Calculated properties

* W₄MoSi₁₀ (space group Fmmm), Ti dopant on a W site (site 1 of 2), site fraction 1/12: PBEsol lattice parameter a 4.524 angstrom, unit cell dimension b 7.836 angstrom, unit-cell parameter c 22.61 angstrom, mean dopant-site bond length (CN = 10) 2.598 angstrom, volumetric strain based on volume per atom 0.146 %
* SnPtTeSSe₂, neutral Sn-on-Te antisite in a sheet, supercell size: 36 atoms, reference: pure elements: PBE (remark: doubtful: it includes the strain energy of another functional's geometry) ΔE_f 1.0 eV